wurtzite GaN doped with 8.33% Sc on the cation sites ((0001) film, ε_xx = ε_yy = +3%, single SQS cell (Ga₄₄Sc₄N₄₈)) was studied in DFT-r2SCAN (remark: not checked against measurements), where its kt² equals 6.3 %.
Within DFT (LDA), wurtzite GaN with In on 8.33% of the cation sites ((0001) film at +1% biaxial strain, one quasi-random Ga44In4N48 cell) (remark: not checked against measurements) is found to have a kt² of 2.5 %.
Within DFT-HSE06, wurtzite AlN with Y on 4.17% of the cation sites (stress-free, one quasi-random Al46Y2N48 cell) (remark: the same calculation in r2SCAN+rVV10 missed its lab check) is found to have a kt² of 8.0 %.
GaN in the wurtzite structure ((0001) film, -1% epitaxial strain) was studied in r2SCAN+rVV10 (remark: not checked against measurements), where its kt² equals 1.2 %.
Within DFT-PBEsol, Be-Si co-doped wurtzite GaN with 16.7% Be and 16.7% Si on the cation sites (relaxed lattice parameters and positions (zero stress), one Ga₃₂Be₈Si₈N₄₈ SQS, no configurational averaging) (remark: not checked against measurements) is found to have a kt² of 1.1 %.
Within DFT-HSE06, wurtzite AlN doped with 25% La on the cation sites (relaxed lattice parameters and positions (zero stress), one Al₃₆La₁₂N₄₈ SQS, no configurational averaging) (remark: the same calculation in r2SCAN+rVV10 missed its lab check) is found to have a kt² of 3.3 %.
Be-Hf co-doped wurtzite GaN with 12.5% Be and 12.5% Hf on the cation sites (relaxed lattice parameters and positions (zero stress), one Ga₃₆Be₆Hf₆N₄₈ SQS, no configurational averaging) was studied in DFT (LDA) (remark: not checked against measurements), where its kt² equals 9.5 %.
Within DFT (LDA), wurtzite AlN doped with 4.17% Lu on the cation sites (relaxed lattice parameters and positions (zero stress), one Al₄₆Lu₂N₄₈ SQS, no configurational averaging) (remark: the same calculation in r2SCAN+rVV10 missed its lab check) is found to have a kt² of 8.9 %.
wurtzite Al0.67Sc0.33N with Be on 2.08% of the cation sites and O on 2.08% of the anion sites (stress-free, one quasi-random Al31Sc16BeN47O cell) was studied in DFT (LDA) (remark: the same calculation in r2SCAN+rVV10 missed its lab check), where its kt² equals 28.0 %.
wurtzite GaN doped with 33.3% Gd on the cation sites (relaxed lattice parameters and positions (zero stress), one Ga₃₂Gd₁₆N₄₈ SQS, no configurational averaging) was studied in r2SCAN+rVV10 (remark: not checked against measurements), where its kt² equals 7.8 %.
Within DFT (LDA), wurtzite Al0.75Sc0.25N with As on 4.17% of the anion sites (stress-free, one quasi-random Al36Sc12N46As2 cell) (remark: the same calculation in r2SCAN+rVV10 missed its lab check) is found to have a kt² of 13.8 %.
wurtzite Al₀.₆₇Sc₀.₃₃N doped with 4.17% Lu on the cation sites (relaxed lattice parameters and positions (zero stress), one Al₃₀Sc₁₆Lu₂N₄₈ SQS, no configurational averaging) was studied in DFT-HSE06 (remark: the same calculation in r2SCAN+rVV10 missed its lab check), where its kt² equals 23.4 %.
wurtzite Al0.67Sc0.33N with Zn on 2.08% of the cation sites and Si on 2.08% of the cation sites (stress-free, one quasi-random Al30Sc16SiZnN48 cell) was studied in r2SCAN+rVV10 (remark: this method missed its lab check), where its kt² equals 20.8 %.
wurtzite Al₀.₈₃Sc₀.₁₇N doped with 8.33% Lu on the cation sites (relaxed lattice parameters and positions (zero stress), one Al₃₆Sc₈Lu₄N₄₈ SQS, no configurational averaging) was studied in r2SCAN+rVV10 (remark: this method missed its lab check), where its kt² equals 15.3 %.
wurtzite Al0.75Sc0.25N with Ca on 4.17% of the cation sites and O on 4.17% of the anion sites (stress-free, one quasi-random Al34Sc12Ca2N46O2 cell) was studied in DFT-PBEsol (remark: the same calculation in r2SCAN+rVV10 missed its lab check), where its kt² equals 18.5 %.
Within DFT-r2SCAN, BeO in the wurtzite structure (at zero stress) (remark: not checked against measurements) is found to have a kt² of 0.2 %.